1. hexagonal BN, point defect V_B, at the measured lattice, charge 0, spin 1/2, about C2v symmetry, nucleus: B with 3 N at 1.41 to 1.46 Å, 2.96 Å from the atom with the most spin, mean of 2 alike: PBEsol on HSE06 geometries (remark: may be spin-contaminated) isotropic hyperfine parameter a for ¹¹B 4.39 MHz, dipolar hyperfine coupling T of ¹¹B (A∥ = a_iso + 2T) -3.97 MHz, ¹¹B quadrupolar coupling constant CQ 3.16 MHz, Voronoi atomic spin population ρ -0.006 electrons